DFT results

With DD-RSH-CAM, we obtain for a Znᵢ center in rhombohedral bismuth triselenide (R3̄m, no. 166) a d_min(Zn–Se), q = +2 of 2.39 Å.